{"compound": "Sr3WO6", "space_group": "Cc", "method": "r2SCAN", "E_form [eV per atom]": -2.99}
{"compound": "V9S8", "space_group": "P1", "method": "r2SCAN", "E_form [eV per atom]": -1.10}
{"compound": "(Sb0.875Bi0.125)2Se3", "space_group": "No. 62", "system": "random mixed crystal", "method": "r2SCAN+rVV10", "E_form [eV per atom]": -0.31}
{"compound": "Cr0.75Ni0.25Si", "space_group": "P213", "system": "random alloy", "method": "r2SCAN", "E_form [eV per atom]": -0.22}
{"compound": "Ni0.5Fe0.5WO4", "space_group": "No. 13", "system": "random mixed crystal", "method": "r2SCAN+U", "E_form [eV per atom]": -1.99}
{"compound": "Ni0.875Sn0.125O", "space_group": "Fm-3m", "system": "random alloy", "method": "r2SCAN+U", "E_form [eV per atom]": -1.09}
{"compound": "Ni0.733Co0.267Al", "space_group": "Pm-3m", "system": "random alloy", "method": "r2SCAN", "E_form [eV per atom]": -0.63}
{"compound": "GaN0.978Sb0.022", "space_group": "No. 216", "system": "random mixed crystal", "method": "r2SCAN", "E_form [eV per atom]": -0.58}